| formula | space group | case | theory | result |
|---|---|---|---|---|
| Cu<sub>2</sub>HgGeS<sub>2</sub>Te<sub>2</sub> | C2, #5 | +2% biaxial strain in the (010) plane | PBEsol | strain energy E<sub>s</sub> 3.761 meV/atom; mean biaxial stress (tension positive) 1.274 GPa |
| ordered Zr<sub>1.5</sub>Ti<sub>1.5</sub>Te<sub>2</sub> | Amm2, #38 | +2% uniaxial strain along [100] | HSE06+D3(BJ) | strain energy E<sub>s</sub> 6.046 meV/atom; uniaxial stress σ (positive in tension) 4.530 GPa |
| BaHBrCl | Pm, #6 | +1% biaxial strain in the (001) plane, other dimensions held | r2SCAN | strain energy E<sub>s</sub> 1.134 meV/atom; mean biaxial stress (tension positive) 0.655 GPa |
| KHI2 | I4/mcm | -1.5% biaxial strain in the (001) plane | r2SCAN | strain energy E<sub>s</sub> 1.553 meV/atom; mean biaxial stress (tension positive) -0.486 GPa |